First-principles data

| formula | symmetry | case | functional | calculated E_gap [eV] | experiment |
|---|---|---|---|---|---|
| ordered Ta1.5Nb0.5Ru | Pm | - | LDA | 0.00 | - |
| Be4ZnTe5 | R-3m | - | HSE06 | 0.00 | - |
| 21R-SiC | - | -1% strain applied along the [1-100] axis | WC | 1.63 | unstrained SiC (21R, R3m): band gap 2.86 eV (4.2 K, indirect, exciton gap (exciton binding energy not added)) |
| SrZn4Sb4 | I4/m | - | r²SCAN | 0.00 | - |